Calculated properties

HSE06+D3 run on monoclinic O₄Ru [C2/c], pressurized to 3 GPa (remark: without LO-TO splitting) finished: highest optical phonon frequency at Γ = 1043 1/cm
r²SCAN+D3(BJ) run on HfSn2S5Se [Cm], -4.5% uniaxial strain along [001] finished: distance from S to its farthest first-shell neighbor = 2.606 angstrom, mean ε_trans = 1.462 %
DFT (r2SCAN) run on tetragonal B₂Ru₂Tb [I4/mmm], in the unit cell of TbFe₂B₂ (remark: doubtful: it relaxed to a cell whose proportions differ from the given one's by over 8%) finished: DOS near E_F (about ±0.2 eV) = 1.251 states/eV per atom, electron spin polarization in an energy window around E_F = -44.85 %, largest atomic spin magnetic moment = 6.140 Bohr magnetons
PET-OMat-S (machine-learned potential) run on tetragonal Al₃P₂Sb [I-4m2] (remark: without LO-TO splitting) finished: highest optical phonon frequency at Γ = 402 1/cm
DFT-PBEsol run on Co3Al2B2 [Cmmm] (remark: without LO-TO splitting) finished: highest optical phonon frequency at Γ = 879 1/cm
r²SCAN+rVV10 run on IrCo7 [Fm-3m], on the lattice of IrRh7 finished: DOS near E_F (about ±0.2 eV) = 0.665 states/eV per atom, electron spin polarization in an energy window around E_F = -65.78 %, largest atomic spin magnetic moment = 2.108 Bohr magnetons
PET-MAD-S 1.6 (machine-learned potential) run on BaLaAg2Sb2 [P-3m1] finished: elastic constant C44 = 26.20 GPa, Voigt-Reuss-Hill Poisson ratio ν_VRH = 0.281, polycrystalline longitudinal elastic wave velocity v_l = 3.415 km/s, aggregate shear-wave velocity V_S = 1.886 km/s, Debye characteristic temperature from elastic data = 202.5 K
DFT (LDA) run on trigonal Ag₂Ga₂Zn [P-3m1] (remark: doubtful: it includes the strain energy of another functional's geometry) finished: formation energy from the elements = 0.00 eV per atom
hybrid DFT (HSE06) run on chalcopyrite GeMgP₂, (100)-plane biaxial strain: +1% finished: calculated VBM–CBM gap = 2.18 eV [experiment: unstrained GeMgP2 (sphalerite, F-43m): band gap = 2.0 eV]
rVV10 run on 1T-HfS2 [P-3m1] finished: atomic volume = 22.7 Å^3/atom
DFT-PBEsol run on MgCd5S4Te2 [P1] finished: polycrystalline shear modulus in the Voigt-Reuss-Hill approximation = 16.04 GPa, aggregate Young's modulus Y (VRH) = 43.65 GPa, Voigt-Reuss-Hill Poisson ratio ν_VRH = 0.361, polycrystalline longitudinal elastic wave velocity v_l = 3.862 km/s, aggregate shear-wave velocity V_S = 1.802 km/s
DFT (r2SCAN) run on MgZnCdO3 [P1] finished: formation energy from the elements = -1.87 eV per atom